{"formula": "α-cristobalite SiO2(101) with 4.9 single silanols per nm²", "case": "N atom (in C16H41HfN4; bonded to 2 C and Hf; N-C 1.45 to 1.46 Å, N-Hf 2.03 Å; one of 2 alike) of reacted Hf(NEt2)4 (turned into C16H41HfN4 (with H from the slab, on O)), coverage 0.61 per nm²", "xc": "r2SCAN+rVV10", "remark": "other products may be lower", "z coordinate relative to the highest non-hydrogen atom of the slab without adsorbate [angstrom]": 2.0}